First-principles data

r2SCAN+rVV10 predicts that a free-standing (001) film of 2 cation layers cut from antipolar orthorhombic (Pbca) HfO2 (indexed on a 10.0 × 5.2 × 5.0 Å cell, bare) (remark: not checked against measurements; the film left that phase as it relaxed, and what it became depends on the search) has a mean d(M–O_2c) at the surface of 2.00 Å, an avg. Bader charge of surface O (CN = 2) of -1.27 e, a mean d(M–O_3c) at the surface of 2.07 Å and an avg. Bader charge of surface O (CN = 3) of -1.30 e. r2SCAN+rVV10 predicts that an unsupported 6-cation-layer (100) slab cleaved from ferroelectric o-Hf0.5Zr0.5O2 (Pca21) (polarization along c, alternating Hf/Zr cation planes, biaxially strained by +1.5%, bare surfaces) (remark: not checked against measurements; it may have no barrier to the lower form; only metastable) has an average bond length of 2-fold coordinated O at the negative polar surface of 2.03 Å, a mean Bader charge on O atoms coordinated to 2 cations on the negatively poled surface of -1.27 e, an average bond length of 3-fold coordinated O at the negative polar surface of 2.10 Å, a mean Bader charge on O atoms coordinated to 3 cations on the negatively poled surface of -1.31 e, an average bond length of 4-fold coordinated O at the negative polar surface of 2.25 Å and a mean Bader charge on O atoms coordinated to 4 cations on the negatively poled surface of -1.35 e. r2SCAN+rVV10 predicts that a free-standing (100) slab of antipolar orthorhombic (Pbca) ZrO2 with 3 cation layers (indices in the a, b, c = 10.1, 5.3, 5.1 Å setting, adsorbate-free) (remark: not checked against measurements; it may have no barrier to the lower form; only metastable) has a mean d(M–O_2c) on the higher-E_vac face of 1.97 Å, a mean atoms-in-molecules (AIM) charge per O atom bonded to 2 cations at the face whose vacuum level lies higher of -1.21 e, a mean d(M–O_3c) on the higher-E_vac face of 2.19 Å and a mean atoms-in-molecules (AIM) charge per O atom bonded to 3 cations at the face whose vacuum level lies higher of -1.36 e.